Task: estimate the PBEsol + harmonic transition-state theory on rescaled r2SCAN geometries and vibrations result for interstitial F diffusion in Ru2Al3 in I4/mmm (in the slowest direction, along [001]) (remark: not checked against measurements; the barrier differs much at the rougher settings that chose the path; most of the impurity would be trapped at vacancies, so a measured diffusivity would be lower).
Answer: log10 of the diffusivity in m²/s (100 °C) -35.5, log10 of the diffusivity in m²/s (400 °C) -22.7, log10 of the diffusivity in m²/s (800 °C) -16.8, activation energy of diffusion (Arrhenius slope at 400 °C) 2.13 eV and log10 of the diffusion prefactor D0 in m²/s (400 °C) -6.8